Simulation summary

PET-OMAD-S (machine-learned potential) gives Pb4SeSTe2 (P4/mmm) (+1.5% shear strain between [001] and [110]) an E(ε) − E(0) of 0.204 meV per atom and a shear stress of 0.142 GPa.

GGA-PBEsol gives Ba2CeZrO6 (P4/mmm, tetragonal) (+2.4% uniaxial strain along [110], other dimensions held) an E(ε) − E(0) of 6.536 meV per atom and a tension-positive uniaxial stress of 5.590 GPa.

PET-OMat-S (machine-learned potential) predicts that RhAuPb4 (I422) (+2% biaxial strain in the (001) plane) has an E(ε) − E(0) of 4.891 meV per atom and an avg. in-plane stress (+ = tension) of 1.551 GPa.

GFN1-xTB (tight binding) predicts that WMoS2Se2 (Cm, monoclinic) (+0.5% biaxial strain in the (100) plane) has an E(ε) − E(0) of 0.548 meV per atom and an avg. in-plane stress (+ = tension) of 0.960 GPa.

PET-MAD-S 1.6 (machine-learned potential) gives Cs2YAgF6 (Fm-3m, cubic) (+4.5% biaxial strain in the (110) plane, other dimensions held) an E(ε) − E(0) of 20.29 meV per atom and an avg. in-plane stress (+ = tension) of 3.307 GPa.

GGA-PBEsol gives MgCdZnO3 (P3m1) (-2% biaxial strain in the (11-20) plane) an E(ε) − E(0) of 7.860 meV per atom and an avg. in-plane stress (+ = tension) of -5.821 GPa.

GGA-PBEsol predicts that Mg3PAs (Cmme, orthorhombic) (-1% biaxial strain in the (100) plane) has an E(ε) − E(0) of 1.729 meV per atom and an avg. in-plane stress (+ = tension) of -1.232 GPa.

GGA-PBE gives AlN (F-43m, cubic) (+1.6% biaxial strain in the (110) plane, other dimensions held) an E(ε) − E(0) of 7.885 meV per atom and an avg. in-plane stress (+ = tension) of 7.340 GPa.

Stillinger-Weber (force field) predicts that CdZnSSe (Pmc2_1, orthorhombic) (+2.4% uniaxial strain along [010], other dimensions held) has an E(ε) − E(0) of 4.973 meV per atom and a tension-positive uniaxial stress of 2.802 GPa.

GGA-PBEsol gives HfTi3O8 (P2, monoclinic) (-1% uniaxial strain along [001]) an E(ε) − E(0) of 0.867 meV per atom and a tension-positive uniaxial stress of -2.461 GPa.

r²SCAN gives Al2PAs (R3m, rhombohedral) (+1.5% uniaxial strain along [0001]) an E(ε) − E(0) of 2.220 meV per atom and a tension-positive uniaxial stress of 2.223 GPa.

GGA-PBEsol gives Ti3GeO8 (Cm, monoclinic) (+1.5% biaxial strain in the (100) plane) an E(ε) − E(0) of 4.278 meV per atom and an avg. in-plane stress (+ = tension) of 4.237 GPa.